Computed values

At the PBEsol level, Ba₄BiCl₅ (No. 71) shows a bulk elastic modulus of 26 GPa.
At the LDA level, ScZr₃O (No. 221) shows a V/N of 17.5 Å³ per atom.
According to SevenNet-0 (machine-learned potential), LaAgSeS (No. 156) has an isotropic shear modulus μ (Hill approximation) of 15.18 GPa, a Young's modulus E in the Hill approximation of 41.29 GPa, an elastic stiffness constant C11 of 81.78 GPa, an elastic stiffness constant C12 of 37.22 GPa, an elastic stiffness constant C13 of 33.14 GPa and an elastic stiffness constant C33 of 71.95 GPa.
At the r2SCAN level, CoGe₂ (No. 64) (ε_biax = +3% in the (100) plane) shows a lattice parameter a of 10.56 Å, a b of 5.772 Å, a cell length c of 5.774 Å, a ρ of 7.707 g/cm³, a mean NN distance of 2.482 Å and a minimum first-shell coordination distance d_min of Co of 2.469 Å. In the lab, unstrained CoGe2 (face-centered orthorhombic) shows a density of 7.5 g/cm³.